DFT results

Formula, Symmetry, Functional, Remark, Top optical phonon [cm-1]
Al6Ta, C2/m, r2SCAN, without LO-TO splitting, 342